Simulation summary

TlAgZn2Se4 (I-42m), neutral Tl vacancy, Tl-rich
functional: DFT-r2SCAN
formation energy: 2.9 eV